First-principles data

cadmium metastannate (R32), +3% isotropic strain within the (11-20) plane; PBE+D3; energy relative to the unstrained cell 12.84 meV/atom; mean in-plane stress, positive in tension 4.855 GPa
ordered Si0.25Ge0.75O2 (C2), -0.8% isotropic strain within the (010) plane; PET-MAD-S 1.6 (machine-learned potential); energy relative to the unstrained cell 0.248 meV/atom; mean in-plane stress, positive in tension -0.352 GPa
cotunnite-type barium dihydride, uniaxial ε_[100] = +2.4%, ε⊥ = 0; optB88-vdW; energy relative to the unstrained cell 1.651 meV/atom; uniaxial stress, positive in tension 1.193 GPa
Al2As5Ga4P (Cm), +3% isotropic strain within the (100) plane; PW91; energy relative to the unstrained cell 18.69 meV/atom; mean in-plane stress, positive in tension 4.077 GPa
scandium orthoaluminate (C2/m), uniaxial strain ∥ [010]: -1%; rigid-ion Morse (force field); energy relative to the unstrained cell 0.866 meV/atom; uniaxial stress, positive in tension -2.707 GPa
CrO4W (Cmmm), uniaxial strain ∥ [001]: +0.5%; MACE-MPA-0 (machine-learned potential) (remark: doubtful: it relaxed to a cell whose proportions differ from the given one's by over 8%); energy relative to the unstrained cell 0.275 meV/atom; uniaxial stress, positive in tension 1.555 GPa
rock-salt strontium monotelluride (Fm-3m), uniaxial ε_[111] = +2%, ε⊥ = 0; CHGNet 0.3.0 (machine-learned potential); energy relative to the unstrained cell 0.944 meV/atom; uniaxial stress, positive in tension 0.439 GPa
CaZrC4 (P-1), +3.6% biaxial strain in the (001) plane, other dimensions held; MACE-MPA-0 (machine-learned potential); energy relative to the unstrained cell 23.60 meV/atom; mean in-plane stress, positive in tension 7.139 GPa
B2O7PbSc2 (R32), uniaxial strain ∥ [0001]: +1%; r²SCAN; energy relative to the unstrained cell 0.309 meV/atom; uniaxial stress, positive in tension 0.678 GPa
Fe3GaGeMn3 (P4mm), +2.25% isotropic strain within the (001) plane; MACE-MPA-0 (machine-learned potential); energy relative to the unstrained cell 2.668 meV/atom; mean in-plane stress, positive in tension 1.330 GPa
MoRu11 (R32), uniaxial strain ∥ [1-100]: +1%; GFN1-xTB (tight binding); energy relative to the unstrained cell 1.473 meV/atom; uniaxial stress, positive in tension 2.981 GPa
stannite copper cadmium germanium selenide, -3.6% equibiaxial strain in (001), other strain components zero; GGA-PBEsol; energy relative to the unstrained cell 30.07 meV/atom
SeTeW, 2D form, biaxially strained in plane by +0.75%; Stillinger-Weber (force field); energy relative to the unstrained cell 1.503 meV/atom; mean in-plane stress, positive in tension 0.932 N/m
AsGaInP (Cm), -3% isotropic strain within the (001) plane; PET-OMat-S (machine-learned potential); energy relative to the unstrained cell 15.36 meV/atom; mean in-plane stress, positive in tension -3.395 GPa
AuTe2I (Pmma), -0.8% uniaxial strain along [010]; r²SCAN; energy relative to the unstrained cell 0.469 meV/atom; uniaxial stress, positive in tension -0.612 GPa
ordered Ta0.75Nb0.25C (Cmmm), uniaxial strain ∥ [010]: -2%; MACE-MPA-0 (machine-learned potential); energy relative to the unstrained cell 9.735 meV/atom; uniaxial stress, positive in tension -14.23 GPa
rock-salt TiN (Fm-3m), -0.75% biaxial strain in the (001) plane; PET-OMAD-S (machine-learned potential); energy relative to the unstrained cell 2.214 meV/atom; mean in-plane stress, positive in tension -5.203 GPa
aluminium antimonide (F-43m), -4.5% isotropic strain within the (001) plane; SevenNet-l3i5+D3(BJ) (machine-learned potential); energy relative to the unstrained cell 18.64 meV/atom; mean in-plane stress, positive in tension -2.347 GPa
MnCoNi6 (P4/mmm), +0.8% biaxial strain in the (001) plane; SevenNet-0 (machine-learned potential); energy relative to the unstrained cell 0.805 meV/atom; mean in-plane stress, positive in tension 1.454 GPa
hexagonal cadmium(II) sulfide, uniaxial ε_[0001] = +2.4%, ε⊥ = 0; PBE+D3; energy relative to the unstrained cell 3.499 meV/atom; uniaxial stress, positive in tension 2.174 GPa
B20 cobalt monosilicide (P213), uniaxial strain ∥ [001]: -1%; PET-OMat-S (machine-learned potential); energy relative to the unstrained cell 0.975 meV/atom; uniaxial stress, positive in tension -2.931 GPa
W4Se7Te (P3m1), +2% biaxial strain in the (0001) plane, other dimensions held; PET-OMAD-S+D3(BJ) (machine-learned potential); energy relative to the unstrained cell 11.67 meV/atom; mean in-plane stress, positive in tension 4.681 GPa
AuCu2In2 (P3m1), +1% isotropic strain within the (10-10) plane; PET-OMAD-S (machine-learned potential); energy relative to the unstrained cell 1.567 meV/atom; mean in-plane stress, positive in tension 1.427 GPa
TaNi2 (I4/mmm), +1.5% biaxial strain in the (100) plane; EAM (force field); energy relative to the unstrained cell -0.782 meV/atom; mean in-plane stress, positive in tension -0.492 GPa